With HSE06, we obtain for B on Al's site next to Si on Al's site in wurtzite AlN (P63mc) (in its lowest form at each charge) (remark: not checked against measurements) a transition level above the valence band top at a hydrostatic volume change of -1.5% (0/-1) of 5.195 eV, a transition level above the valence band top at a hydrostatic volume change of +1.5% (0/-1) of 5.087 eV, a transition level above the valence band top at +2% biaxial strain in the (001) plane (0/-1) of 4.882 eV, a transition level above the valence band top at -1% strain under uniaxial stress along [100] in the most favourable orientation (0/-1) of 5.177 eV and a transition level above the valence band top at +1% strain under uniaxial stress along [100] in the most favourable orientation (0/-1) of 5.090 eV.

With HSE06, we obtain for Ir on a lattice site in elemental silicon (Si) (minimum-energy configuration at every charge state) (remark: the spin is unsure) a transition level above the valence band top at a hydrostatic volume change of -1.5% (0/-1) of 0.916 eV, a transition level above the valence band top at a hydrostatic volume change of +1.5% (0/-1) of 0.939 eV, a transition level above the valence band top at -2% biaxial strain in the (001) plane in the most favourable orientation (0/-1) of 0.732 eV, a transition level above the valence band top at +2% biaxial strain in the (001) plane in the most favourable orientation (0/-1) of 0.704 eV and a transition level above the valence band top at -1% strain under uniaxial stress along [110] in the most favourable orientation (0/-1) of 0.830 eV.